DFT results

tetragonal (P42/nmc) ZrO2 with Sr on 3.12% of the cation sites and W on 3.12% of the cation sites, stress-free, one quasi-random Zr30SrWO64 cell; LDA (remark: the same calculation in r2SCAN+rVV10 missed its lab check; functionals disagree widely); mean static permittivity (at fixed strain) 39.6; lowest principal static permittivity (at fixed strain) 25.0; middle principal static permittivity (at fixed strain) 42.7; highest principal static permittivity (at fixed strain) 51.2
the aqueous conversion of [Cu(C5H7O2)(OH)(H2O)2] (square pyramidal, doublet, ligand bound by 2 carbonyl O) to [Cu(C5H7O2)(OH)(H2O)] (square planar, doublet, ligand bound by 2 carbonyl O), balanced by liquid water; ligand, in any protonation state: acetylacetonate; LC-ωPBE-D3(BJ)/SMD//B3LYP-D4 with no outer waters (remark: not checked against measurements); standard Gibbs energy change at 25 °C -8.7 kJ/mol
wurtzite Al$_{0.75}$Sc$_{0.25}$N doped with Zn on 18.8% of cation sites and charge-compensated by vacancies on 6.25% of the N sites, zero external stress, single Al$_{27}$Sc$_{12}$Zn$_9$N$_{45}$ SQS cell, concerted ferroelectric switching via layered hexagonal geometry; r2SCAN+rVV10; spontaneous polarization (half the charge switched along c) 98.9 μC/cm²; mean travel of the anions relative to the cations 1.033 Å; effective charge of an anion over its travel -2.98 e
RuCp2 adsorbed on AlN(0001), with NH2 on three in four of the top Al atoms and NH3 on the rest, adsorbed as the whole molecule, 1.00 per square nanometre; ωB97M-V//r2SCAN+rVV10 (remark: not checked against measurements; the slab has an unscreened polarization field); adsorption energy (negative if bound) -0.61 eV